Simulation summary

| formula | functional | remark | result |
|---|---|---|---|
| an interstitial O2 molecule in amorphous In-Ga-Zn oxide (In:Ga:Zn = 2:1:2) | DFT (r2SCAN) | a learned potential made the glass; not checked against measurements, and a related check on crystals missed | standard deviation among sites neighboring voids of the 0/-1 charge-state transition level 0.20 eV; standard deviation among sites neighboring voids of the -1/-2 charge-state transition level 0.34 eV |
| an interstitial O2 molecule in amorphous In-Ga-Zn oxide (In:Ga:Zn = 2:1:1) | HSE06 (relaxed in HSE06) | a learned potential made the glass; not checked against measurements, and a related check on crystals missed | standard deviation among sites neighboring voids of the 0/-1 charge-state transition level 0.30 eV |